transition state of the gas-phase oxygen transfer Co(CO)3 + N2O → CoO(CO)3 + N2, doublet path, step 2 of 2 by ωB97X-D3(BJ) (remark: spin-contaminated) -> N–O distance (bond broken in the reaction) 1.50 Å, Mayer bond order of the N–O bond broken in the reaction 0.78, distance between the Co and O atoms that become bonded in the reaction 1.85 Å, MBO of the Co–O bond that forms in the reaction 0.70
the transition state of the gas-phase oxygen transfer Ru(dmbd)(CO)2 + N2O → RuO(dmbd)(CO)2 + N2, singlet path; dmbd: 2,3-dimethylbutadiene by ωB97X-D3(BJ) (remark: spin-contaminated) -> breaking nitrogen–oxygen bond distance 1.30 Å, N-O Mayer bond order (breaking bond) 1.12, r_Ru–O (forming bond) 2.09 Å, Mayer bond order of the forming Ru-O bond 0.49
reactant complex of the gas-phase oxygen transfer Ir(acac)(CO) + N2O → IrO(acac)(CO) + N2, singlet; acac: acetylacetonate by ωB97X-D3(BJ) -> N–O distance (bond broken in the reaction) 1.20 Å, Mayer bond order of the N–O bond broken in the reaction 1.57, distance between the Ir and O atoms that become bonded in the reaction 3.01 Å, MBO of the Ir–O bond that forms in the reaction 0.11
the reactant complex of the gas-phase oxygen transfer Co(CO)3 + N2O → CoO(CO)3 + N2, doublet by ωB97X-D3(BJ) (remark: spin-contaminated) -> N–O distance (bond broken in the reaction) 1.18 Å, Mayer bond order of the N–O bond broken in the reaction 1.87, distance between the Co and O atoms that become bonded in the reaction 4.28 Å, MBO of the Co–O bond that forms in the reaction 0.00
transition state of the gas-phase oxygen transfer Ir(acac)(CO)2 + N2O → IrO(acac)(CO)2 + N2, singlet path, step 1 of 2; acac: acetylacetonate by ωB97X-D3(BJ) -> N–O distance (bond broken in the reaction) 1.62 Å, Mayer bond order of the N–O bond broken in the reaction 0.58, distance between the Ir and O atoms that become bonded in the reaction 2.19 Å, MBO of the Ir–O bond that forms in the reaction 0.53